DFT results

HSE06 ΔSCF on r2SCAN+rVV10 geometries predicts that a C atom (in C9H24N3O3Zr; bonded to 2 H, N and C; one of 2 alike) of the adsorbed product of the step O-Zr(NEtMe)3* + O3 → O-Zr(NEtMe)2(NMeCHMe-OOOH)* (earlier: Zr(NEtMe)4 binds at O-H and loses NEtMe as HNEtMe) on silanol-terminated SiO2 (α-cristobalite, (101) face) with 4.9 single ≡Si–OH sites per nm² (surface concentration Γ = 0.61 nm⁻²) (remark: not checked against measurements; the product may have lower forms) has a core-level C 1s binding-energy shift (relative to C bonded to 2 H, N and C in gaseous Zr(NEtMe)4) of -0.08 eV.